First-principles data

We ran HSE on O on C's site next to a vacancy of Si in 4H-SiC (P63mc) (4H polytype, charge -1, spin 1/2, on the hexagonal site of C and the quasi-cubic site of Si, about C1 symmetry, nucleus: C with 3 Si at 1.78 to 1.79 Å, 3.37 Å from the atom with the most spin) and found that its smallest-magnitude principal component of the carbon-13 HFC tensor is 12.4 MHz, its intermediate-magnitude principal value of the ¹³C hyperfine tensor is 12.5 MHz, its largest-magnitude principal value of the ¹³C hyperfine tensor is 31.0 MHz and its core-polarization contribution to the ¹³C isotropic hyperfine coupling constant is -6.67 MHz.